Simulation summary

Compound & Space group & Functional & Result \\
\hline
PdSb$_2$F$_{12}$ & P$\bar{1}$ & r²SCAN+rVV10 & electron occupation of the 4d subshell per palladium atom 8.4; centre of gravity of the occupied Pd 4d states with respect to the top of the valence band -1.42 eV; electron occupation of the 5s subshell per antimony atom 0.6; centre of gravity of the occupied Sb 5s states with respect to the top of the valence band -9.51 eV; electron occupation of the 5p subshell per antimony atom 0.8; centre of gravity of the occupied Sb 5p states with respect to the top of the valence band -6.13 eV \\
La$_7$Ag$_2$Te$_2$ & Imm2 & DFT (r2SCAN) & E$_{form}$ -0.73 eV per atom \\